Calculated properties

[DFT-PBEsol] Ta₃NbTi₂C₆ [C2]: calculated band gap Eg = 0.0 eV
[GFN1-xTB (tight binding)] ordered InP₀.₅As₀.₅ [Pm]: volume per atom = 27 A^3/atom
[DFT-r2SCAN] Pb3Ti2SnO9 [Cm] (remark: doubtful): average electron effective mass = 1.50 m0
[DFT-PBE] rock-salt ZrC [Fm-3m], +3% uniaxial strain along [001]: minimum optical phonon frequency ω_min at the Γ point (imaginary modes negative) = 334.3 cm⁻¹